When a neutral missing O atom (3-fold site) in trigonal KInW2O8 (P-3m1, No. 164) (36 atoms per supercell, pure elements as reference) is calculated with r2SCAN, the formation energy is 4.69 eV.